Formula & Symmetry & Case & Theory & Frontier d bandwidth Wd [eV] & Largest transfer integral within the frontier d-band manifold [eV] & Effective lattice dimensionality set by the strong intersite hopping amplitudes & Variation in orbital energy among the frontier d orbitals [eV] \\
\hline
K2AgF4 & P21/c & - & DFT (PBEsol) & 0.49 & 0.080 & 1 & 0.00 \\
BaCuF₄ & Cmc2₁ & bands: r2scan & DFT (r2SCAN) & 1.79 & 0.292 & 2 & 0.62 \\
Cu2VO3(PO4) & Cm & - & DFT (PBEsol) & 0.97 & 0.138 & 2 & 0.00 \\
double perovskite Sr₂CuWO₆ & - & - & DFT (PBEsol) & 1.51 & 0.159 & 3 & 0.52 \\
Cu(NO₃)₂ & C2/c & - & DFT (PBEsol) & 1.31 & 0.154 & 2 & 0.00 \\
Rb₂CuCl₄ & Cmce & - & DFT (PBEsol) & 0.59 & 0.070 & 1 & 0.00 \\
AgCO₃ & Pmn2₁ & - & DFT (PBEsol) & 1.65 & 0.196 & 2 & 0.00 \\
CaV₂O₅ & Pmmn & bands: r2scan & DFT (r2SCAN) & 1.23 & 0.237 & 0.00 & 0.00 \\
MgV₂O₅ & Cmcm & bands: r2scan & DFT (r2SCAN) & 1.06 & 0.102 & 2 & 0.00 \\
PbCuF₆ & P1̄ & - & DFT (PBEsol) & 0.68 & 0.067 & 3 & 0.23 \\
CuSO4 & P-1 & - & DFT (PBEsol) & 0.93 & 0.075 & 2 & 0.00 \\
PbV₂O₅ & Pmmn & - & DFT (PBEsol) & 1.12 & 0.177 & 0.00 & 0.00 \\
VO(OH)₂ & C2/c & bands: r2scan & DFT (r2SCAN) & 2.18 & 0.240 & 2 & 1.13 \\
VWO₅ & P4/n & - & DFT (PBEsol) & 1.12 & 0.131 & 2 & 0.00 \\